Computed values

Task: estimate the scalar-relativistic r²SCAN result for an isolated Ne⁰–Rh⁰ atom pair (unrestricted formalism, lowest electronic state obtained).
Answer: expectation value of S² (1.8 Å apart) 1.09, expectation value of S² (2 Å apart) 3.75, expectation value of S² (2.2 Å apart) 3.75, expectation value of S² (2.4 Å apart) 3.75, expectation value of S² (2.6 Å apart) 3.75 and expectation value of S² (2.8 Å apart) 3.75

Task: estimate the scalar-relativistic r²SCAN result for an isolated Mg⁰–Re⁰ atom pair (unrestricted formalism, lowest electronic state obtained).
Answer: expectation value of S² (0.6 Å apart) 3.76, expectation value of S² (0.7 Å apart) 3.76, expectation value of S² (0.8 Å apart) 3.76, expectation value of S² (0.9 Å apart) 3.76, expectation value of S² (1 Å apart) 0.81 and expectation value of S² (1.1 Å apart) 0.78

Task: estimate the scalar-relativistic r²SCAN result for an isolated Be⁰–Cl⁰ atom pair (unrestricted formalism, lowest electronic state obtained).
Answer: expectation value of S² (1.3 Å apart) 0.75, expectation value of S² (1.4 Å apart) 0.75 and expectation value of S² (1.5 Å apart) 0.75

Q: What does scalar-relativistic r²SCAN give for an isolated pair of neutral Cr and Rb atoms (lowest electronic state found, spin-unrestricted)?
A: The expectation value of S² (0.25 Å apart) is 0.76, the expectation value of S² (0.3 Å apart) is 0.75, the expectation value of S² (0.35 Å apart) is 3.76, the expectation value of S² (0.4 Å apart) is 3.76, the expectation value of S² (0.45 Å apart) is 3.76 and the expectation value of S² (0.5 Å apart) is 3.76.

Task: estimate the scalar-relativistic r²SCAN result for an isolated V⁰–Ag⁰ atom pair (unrestricted formalism, lowest electronic state obtained).
Answer: expectation value of S² (2 Å apart) 6.03, expectation value of S² (2.2 Å apart) 6.04 and expectation value of S² (2.4 Å apart) 6.06

Task: estimate the scalar-relativistic r²SCAN result for an isolated Sr⁰–Te⁰ atom pair (unrestricted formalism, lowest electronic state obtained).
Answer: expectation value of S² (0.3 Å apart) 2.03, expectation value of S² (0.35 Å apart) 2.02, expectation value of S² (0.4 Å apart) 2.00, expectation value of S² (0.45 Å apart) 1.02, expectation value of S² (0.5 Å apart) 12.01 and expectation value of S² (0.6 Å apart) 2.01

Task: estimate the scalar-relativistic r²SCAN result for an isolated Sr⁰–Bi⁰ atom pair (unrestricted formalism, lowest electronic state obtained).
Answer: expectation value of S² (0.8 Å apart) 0.75, expectation value of S² (0.9 Å apart) 0.75, expectation value of S² (1 Å apart) 0.75, expectation value of S² (1.1 Å apart) 0.75, expectation value of S² (1.2 Å apart) 0.75 and expectation value of S² (1.3 Å apart) 0.75

Task: estimate the scalar-relativistic r²SCAN result for an isolated Ne⁰–Cu⁰ atom pair (unrestricted formalism, lowest electronic state obtained).
Answer: expectation value of S² (0.15 Å apart) 0.75, expectation value of S² (0.2 Å apart) 0.76, expectation value of S² (0.25 Å apart) 0.76, expectation value of S² (0.3 Å apart) 0.76, expectation value of S² (0.35 Å apart) 0.76 and expectation value of S² (0.4 Å apart) 0.76

Q: What does scalar-relativistic r²SCAN give for an isolated Y⁰–Zr⁰ atom pair (unrestricted formalism, lowest electronic state obtained)?
A: The expectation value of S² (1.3 Å apart) is 3.76, the expectation value of S² (1.4 Å apart) is 3.76, the expectation value of S² (1.5 Å apart) is 3.76, the expectation value of S² (1.6 Å apart) is 3.77, the expectation value of S² (1.8 Å apart) is 0.76 and the expectation value of S² (2 Å apart) is 0.79.

Task: estimate the scalar-relativistic r²SCAN result for an isolated Ba⁰–Hf⁰ atom pair (unrestricted formalism, lowest electronic state obtained).
Answer: expectation value of S² (2.6 Å apart) 6.08

Task: estimate the scalar-relativistic r²SCAN result for an isolated pair of neutral Ne and Hf atoms (lowest electronic state found, spin-unrestricted).
Answer: expectation value of S² (2 Å apart) 2.18, expectation value of S² (2.2 Å apart) 2.17, expectation value of S² (2.4 Å apart) 2.10, expectation value of S² (2.6 Å apart) 2.11, expectation value of S² (2.8 Å apart) 2.12 and expectation value of S² (3 Å apart) 2.02

Q: What does scalar-relativistic r²SCAN give for an isolated Br⁰–Cd⁰ atom pair (unrestricted formalism, lowest electronic state obtained)?
A: The expectation value of S² (0.3 Å apart) is 0.75, the expectation value of S² (0.35 Å apart) is 0.75, the expectation value of S² (0.4 Å apart) is 1.22, the expectation value of S² (0.45 Å apart) is 1.36, the expectation value of S² (0.5 Å apart) is 1.37 and the expectation value of S² (0.6 Å apart) is 0.76.

Q: What does scalar-relativistic r²SCAN give for an isolated Kr⁰–Zr⁰ atom pair (unrestricted formalism, lowest electronic state obtained)?
A: The expectation value of S² (2.2 Å apart) is 6.00, the expectation value of S² (2.4 Å apart) is 6.00, the expectation value of S² (2.6 Å apart) is 6.00, the expectation value of S² (2.8 Å apart) is 6.00 and the expectation value of S² (3 Å apart) is 6.00.

Q: What does scalar-relativistic r²SCAN give for an isolated Co⁰–Zr⁰ atom pair (unrestricted formalism, lowest electronic state obtained)?
A: The expectation value of S² (1.2 Å apart) is 1.03, the expectation value of S² (1.3 Å apart) is 1.05, the expectation value of S² (1.4 Å apart) is 0.78, the expectation value of S² (1.5 Å apart) is 0.77, the expectation value of S² (1.6 Å apart) is 0.77 and the expectation value of S² (1.8 Å apart) is 0.77.

Task: estimate the scalar-relativistic r²SCAN result for an isolated Al⁰–Ge⁰ atom pair (unrestricted formalism, lowest electronic state obtained).
Answer: expectation value of S² (0.5 Å apart) 0.76, expectation value of S² (0.6 Å apart) 0.76, expectation value of S² (0.7 Å apart) 0.76, expectation value of S² (0.8 Å apart) 0.76, expectation value of S² (0.9 Å apart) 0.76 and expectation value of S² (1 Å apart) 0.76

Q: What does scalar-relativistic r²SCAN give for an isolated pair of neutral Si and Mo atoms (lowest electronic state found, spin-unrestricted)?
A: The expectation value of S² (0.2 Å apart) is 2.00, the expectation value of S² (0.25 Å apart) is 2.00, the expectation value of S² (0.3 Å apart) is 2.00, the expectation value of S² (0.35 Å apart) is 2.00, the expectation value of S² (0.4 Å apart) is 0.00 and the expectation value of S² (0.45 Å apart) is 0.00.

Q: What does scalar-relativistic r²SCAN give for an isolated pair of neutral Sc and Hf atoms (lowest electronic state found, spin-unrestricted)?
A: The expectation value of S² (1.3 Å apart) is 3.77, the expectation value of S² (1.4 Å apart) is 3.77, the expectation value of S² (1.5 Å apart) is 0.76, the expectation value of S² (1.6 Å apart) is 0.76, the expectation value of S² (1.8 Å apart) is 0.77 and the expectation value of S² (2 Å apart) is 0.76.

Q: What does scalar-relativistic r²SCAN give for an isolated S⁰–Zr⁰ atom pair (unrestricted formalism, lowest electronic state obtained)?
A: The expectation value of S² (0.2 Å apart) is 0.00, the expectation value of S² (0.25 Å apart) is 0.00, the expectation value of S² (0.3 Å apart) is 0.00, the expectation value of S² (0.35 Å apart) is 0.00, the expectation value of S² (0.4 Å apart) is 2.00 and the expectation value of S² (0.45 Å apart) is 0.00.

Task: estimate the scalar-relativistic r²SCAN result for an isolated Ca⁰–V⁰ atom pair (unrestricted formalism, lowest electronic state obtained).
Answer: expectation value of S² (0.2 Å apart) 0.75, expectation value of S² (0.25 Å apart) 0.78, expectation value of S² (0.3 Å apart) 0.77, expectation value of S² (0.35 Å apart) 0.79, expectation value of S² (0.4 Å apart) 0.75 and expectation value of S² (0.45 Å apart) 0.75

Q: What does scalar-relativistic r²SCAN give for an isolated Si⁰–Ni⁰ atom pair (unrestricted formalism, lowest electronic state obtained)?
A: The expectation value of S² (1.8 Å apart) is 0.00.

Q: What does scalar-relativistic r²SCAN give for an isolated pair of neutral Ne and Co atoms (lowest electronic state found, spin-unrestricted)?
A: The expectation value of S² (1.6 Å apart) is 3.76, the expectation value of S² (1.8 Å apart) is 3.76, the expectation value of S² (2 Å apart) is 3.76, the expectation value of S² (2.2 Å apart) is 3.76, the expectation value of S² (2.4 Å apart) is 3.76 and the expectation value of S² (2.6 Å apart) is 3.76.

Task: estimate the scalar-relativistic r²SCAN result for an isolated pair of neutral Ar and Bi atoms (lowest electronic state found, spin-unrestricted).
Answer: expectation value of S² (1.3 Å apart) 0.76, expectation value of S² (1.4 Å apart) 0.76, expectation value of S² (1.5 Å apart) 0.76, expectation value of S² (1.6 Å apart) 0.76, expectation value of S² (1.8 Å apart) 0.75 and expectation value of S² (2 Å apart) 0.75

Q: What does scalar-relativistic r²SCAN give for an isolated Mn⁰–Ag⁰ atom pair (unrestricted formalism, lowest electronic state obtained)?
A: The expectation value of S² (0.6 Å apart) is 2.05, the expectation value of S² (0.7 Å apart) is 2.05, the expectation value of S² (0.8 Å apart) is 2.06, the expectation value of S² (0.9 Å apart) is 2.06, the expectation value of S² (1 Å apart) is 2.06 and the expectation value of S² (1.1 Å apart) is 2.06.

Task: estimate the scalar-relativistic r²SCAN result for an isolated Co⁰–Tc⁰ atom pair (unrestricted formalism, lowest electronic state obtained).
Answer: expectation value of S² (0.25 Å apart) 2.00, expectation value of S² (0.3 Å apart) 0.00, expectation value of S² (0.35 Å apart) 2.01, expectation value of S² (0.4 Å apart) 2.01, expectation value of S² (0.45 Å apart) 2.02 and expectation value of S² (0.5 Å apart) 2.02

Q: What does scalar-relativistic r²SCAN give for an isolated Ru⁰–Pd⁰ atom pair (unrestricted formalism, lowest electronic state obtained)?
A: The expectation value of S² (0.35 Å apart) is 6.01, the expectation value of S² (0.4 Å apart) is 2.02, the expectation value of S² (0.45 Å apart) is 2.02, the expectation value of S² (0.5 Å apart) is 6.15, the expectation value of S² (0.6 Å apart) is 2.54 and the expectation value of S² (0.7 Å apart) is 2.09.

Q: What does scalar-relativistic r²SCAN give for an isolated Cl⁰–Tl⁰ atom pair (unrestricted formalism, lowest electronic state obtained)?
A: The expectation value of S² (0.7 Å apart) is 0.00, the expectation value of S² (0.8 Å apart) is 0.00, the expectation value of S² (0.9 Å apart) is 0.00, the expectation value of S² (1 Å apart) is 0.00, the expectation value of S² (1.1 Å apart) is 0.00 and the expectation value of S² (1.2 Å apart) is 0.00.

Q: What does scalar-relativistic r²SCAN give for an isolated Si⁰–Ir⁰ atom pair (unrestricted formalism, lowest electronic state obtained)?
A: The expectation value of S² (0.25 Å apart) is 0.76, the expectation value of S² (0.3 Å apart) is 3.75, the expectation value of S² (0.35 Å apart) is 3.75, the expectation value of S² (0.4 Å apart) is 0.76, the expectation value of S² (0.45 Å apart) is 0.76 and the expectation value of S² (0.5 Å apart) is 0.76.

Task: estimate the scalar-relativistic r²SCAN result for an isolated N⁰–I⁰ atom pair (unrestricted formalism, lowest electronic state obtained).
Answer: expectation value of S² (0.2 Å apart) 0.00, expectation value of S² (0.25 Å apart) 0.00, expectation value of S² (0.3 Å apart) 0.00, expectation value of S² (0.35 Å apart) 0.00, expectation value of S² (0.4 Å apart) 2.01 and expectation value of S² (0.45 Å apart) 2.01

Q: What does scalar-relativistic r²SCAN give for an isolated Co⁰–Ta⁰ atom pair (unrestricted formalism, lowest electronic state obtained)?
A: The expectation value of S² (1.3 Å apart) is 2.01, the expectation value of S² (1.4 Å apart) is 2.01, the expectation value of S² (1.5 Å apart) is 2.02, the expectation value of S² (1.6 Å apart) is 2.02, the expectation value of S² (1.8 Å apart) is 2.03 and the expectation value of S² (2 Å apart) is 2.85.

Task: estimate the scalar-relativistic r²SCAN result for an isolated pair of neutral Mn atoms (lowest electronic state found, spin-unrestricted).
Answer: expectation value of S² (1.8 Å apart) 4.75, expectation value of S² (2 Å apart) 5.50, expectation value of S² (2.2 Å apart) 30.17 and expectation value of S² (2.4 Å apart) 30.23

Task: estimate the scalar-relativistic r²SCAN result for an isolated Na⁰–Pt⁰ atom pair (unrestricted formalism, lowest electronic state obtained).
Answer: expectation value of S² (0.25 Å apart) 0.75, expectation value of S² (0.3 Å apart) 0.75, expectation value of S² (0.35 Å apart) 0.76, expectation value of S² (0.4 Å apart) 0.76, expectation value of S² (0.45 Å apart) 0.76 and expectation value of S² (0.5 Å apart) 0.76

Task: estimate the scalar-relativistic r²SCAN result for an isolated pair of neutral Si and La atoms (lowest electronic state found, spin-unrestricted).
Answer: expectation value of S² (0.6 Å apart) 0.76, expectation value of S² (0.7 Å apart) 3.76, expectation value of S² (0.8 Å apart) 3.76, expectation value of S² (0.9 Å apart) 3.77, expectation value of S² (1 Å apart) 3.77 and expectation value of S² (1.1 Å apart) 0.76